First-principles data

Task: estimate the DFT-PBEsol result for ordered Sc0.5In0.25Al0.25N [No. 156].
Answer: Debye temperature ΘD from the average sound velocity 471.7 K